Computed values

| compound | case | functional | remark | energy of the 0/-1 transition level relative to the valence-band edge of In0.5Ga0.5As [eV] |
|---|---|---|---|---|
| H added to a regular As-As bond near the interface of Al2O3 on the As-terminated (001) face of In0.5Ga0.5As | In0.5Ga0.5As side of interface 2 with Al2O3 (lower In0.5Ga0.5As(001) face, As-terminated), distance 1.2 Å | TASK | one site in one model; a metastable level in HSE06; includes a wider rearrangement of the stack; the same calculation in HSE06 missed its lab check | 0.16 |